Computed values

According to HSE06 ΔSCF on r2SCAN+rVV10 geometries, a surface Zr atom (bonded to 6 O, and to F of the adsorbate; 1.6 Å below the adsorbate-free surface's top heavy atom) beside intact adsorbed BF3 on hydroxyl-covered monoclinic ZrO₂(1̄11) with a bridging OH density of 4.5 × 10¹⁴ cm⁻² (surface coverage 0.75 nm⁻²) (remark: its lab check passed, but had no case like this; its calibration, in a metal, may not carry over; a bond of the surface opens; less sure for a transition metal in a compound) has a binding energy E_b of the zirconium 3d5/2 level with respect to the vacuum level of the surface without adsorbates (calibrated to one measured line) of 186.40 eV.